Computed values

(010)-oriented Bi2 Ca1 O4 surface [No. 43], 11.9 Å thick by DFT-r2SCAN => electron affinity (EA) 1.73 eV
(100)-oriented Cu1 Sb1 Se1 surface [No. 31], 7.7 Å thick by PET-MAD-S 1.6 (machine-learned potential) => surface energy γ 0.31 J/m^2
Mo1 S6 Te4 W4 [No. 8], two-dimensional structure, 1 ML by r2SCAN+D3(BJ) (remark: doubtful) => ionization energy 5.01 eV
Ru2PtGa3, (010) film, about 13 Å thick ({110} on the underlying cubic axes), with Cu for the outermost Ru by rMS-RPBEl => theoretical energy gap 0.00 eV